DFT results

Q: What does r2SCAN+D4 give for GeSi2Sb [R-3m]?
A: The incompressibility is 37 GPa.

Q: What does DFT-PBEsol give for the (001) facet of BeAlCrSe4 [Imma] (remark: may be polar)?
A: The surface formation energy is 0.64 J m-2.